DFT results

Compound; Symmetry; System; Functional; Remark; Result; experiment
calcite-type aluminum orthoborate; -; neutral Al-site vacancy; r²SCAN with the RPA's correction; -; aluminum vacancy energy E_vac with the random-phase approximation (RPA) correction 15.19 eV; -
BaTi4O9; Pmmn; -; DD-r²SCANH with spin-orbit coupling; -; energy by which the lowest direct gap exceeds the band gap with the DD-r2SCANH functional 0.25 eV; -
GaIr2Ca2; Immm, orthorhombic; -; r2SCAN meta-GGA; -; "theoretical density 8.70 g/cm³; energy above the convex hull of competing phases -22 meV atom⁻¹; atomisation energy per atom 4.89 eV atom⁻¹; D(E_F) 0.34 per eV per atom"; -
GaSc2Te; P63/mmc, hexagonal; -; r²SCAN+rVV10; -; formation energy from the elements -0.86 eV atom⁻¹; -
ordered Mg0.5Zn0.5O(010); Pmc21, orthorhombic; -; r²SCAN+rVV10; -; "E_vac − E_CBM (semilocal DFT) 4.07 eV; semilocal IP 6.69 eV"; -
FeDySi; P4/nmm, tetragonal; -; r2SCAN meta-GGA; 4f moments left out; net magnetization 0.00 μB/atom; saturation moment per atom = 1.73 μB (PbFCl type)
MgSb2Te4; R-3m, rhombohedral; -; r2SCAN meta-GGA; -; "G-modulus 15 GPa; Young's modulus 36 GPa"; -
Ga3Y5; P63/mcm, hexagonal; -; r2SCAN meta-GGA; -; net magnetization 0.11 μB/atom; -